crystal & symmetry & method & result \\
\hline
Y$_{3}$O & R$\bar{3}$c & r2SCAN & net spin moment 0.0 μB/atom \\
CsNa$_{2}$AuS$_{2}$ & Pnnm & G0W0 from r2SCAN (with r2SCAN's spin-orbit coupling added) & theoretical smallest direct gap from G0W0 with spin-orbit coupling 3.89 eV; theoretical difference between the direct and fundamental band gaps (G0W0+SOC) 0.06 eV \\
MnFe$_{2}$Ge$_{3}$ & Cmmm & r2SCAN & formation energy of the most stable exchange antisite pair 0.01 eV \\
SrAl$_{2}$S$_{4}$ (strontium thioaluminate) & Cccm & r2SCAN, averaged at 300 K, over all directions & direction-averaged hole mass 1.07 m0 \\